At the r²SCAN+rVV10 level, a supported Co_3 cluster on bare GaAs(110) (best structure found, including reacted configurations) (remark: this method missed its lab check; an atom lies within the surface; it reacts with the surface, and a lower structure may well be missing; its magnetic state differs between methods) shows an energy gain per atom on clustering of isolated adatoms (positive if clustering is favourable) of 0.51 eV and an average binding energy per atom of the supported cluster, free-atom reference (positive = bound) of 3.61 eV.
According to rev-vdW-DF2, a 5-atom Pt cluster on bare wurtzite ZnO(10-10) (lowest form found, unreacted with the surface) (remark: the same calculation in r2SCAN+rVV10 missed its lab check) has an energy gain per atom on clustering of isolated adatoms (positive if clustering is favourable) of 1.34 eV and an E_f/atom, referenced to the bulk metal of 1.55 eV.
At the PBEsol level, a supported Ni_4 cluster on θ-TaN(0001) terminated by a complete NH layer at the next N positions (most favorable adsorption geometry found, cluster unreacted with the surface) (remark: the same calculation in r2SCAN+rVV10 missed its lab check; rests on an intact structure that is metastable against reacting with the surface; an idealized termination) shows an energy gain per atom on clustering of isolated adatoms (positive if clustering is favourable) of 0.29 eV, an E_f/atom, referenced to the bulk metal of 1.89 eV, an average binding energy per atom of the supported cluster, free-atom reference (positive = bound) of 3.57 eV and an energy to split into supported clusters of 2 and 2 atoms of 3.12 eV.
According to PBEsol, W6 cluster on defective freestanding 1L-MoS₂, with 1 of every 16 top-face S atoms missing (most favorable adsorption geometry found, cluster unreacted with the surface) (remark: the same calculation in r2SCAN+rVV10 missed its lab check; each separated part has a vacancy of its own) has an energy gain per atom on clustering of isolated adatoms (positive if clustering is favourable) of 1.00 eV.
According to HSE06+D3(BJ)//r²SCAN+rVV10, Ru_6/1T-HfS₂ (monolayer) (most favorable adsorption geometry found, cluster unreacted with the surface) (remark: the same calculation in r2SCAN+rVV10 missed its lab check; a larger cell may hold a lower, longer shape; rests on an intact structure that is metastable against reacting with the surface; the flat form isn't level) has an energy gain per atom on clustering of isolated adatoms (positive if clustering is favourable) of -0.16 eV and an average binding energy per atom of the supported cluster, free-atom reference (positive = bound) of 4.09 eV.
According to HSE06+D3(BJ)//r²SCAN+rVV10, 2-atom Rh cluster on the clean buckled-dimer Ge(100)-p(2×2) surface (best structure found, including reacted configurations) (remark: the same calculation in r2SCAN+rVV10 missed its lab check; an atom lies within the surface; may include a change of the surface itself; it reacts with the surface, and a lower structure may well be missing) has an energy gain per atom on clustering of isolated adatoms (positive if clustering is favourable) of 0.59 eV.
According to r²SCAN+rVV10, a supported Au_5 cluster on bare TiC(100) (most favorable adsorption geometry found, cluster unreacted with the surface) (remark: this method missed its lab check) has an energy gain per atom on clustering of isolated adatoms (positive if clustering is favourable) of 0.73 eV, an energy cost of splitting off one atom as an isolated adatom of 1.02 eV, an E_f/atom, referenced to the bulk metal of 0.65 eV, an average binding energy per atom of the supported cluster, free-atom reference (positive = bound) of 3.17 eV and an energy to split into supported clusters of 3 and 2 atoms of 1.07 eV.
According to PBEsol, a supported W_3 cluster on bare InP(110) (best structure found, including reacted configurations) (remark: the same calculation in r2SCAN+rVV10 missed its lab check; may include a change of the surface itself; an atom lies within the surface; it reacts with the surface, and a lower structure may well be missing) has an energy gain per atom on clustering of isolated adatoms (positive if clustering is favourable) of 0.92 eV, an E_f/atom, referenced to the bulk metal of 1.90 eV and an average binding energy per atom of the supported cluster, free-atom reference (positive = bound) of 7.24 eV.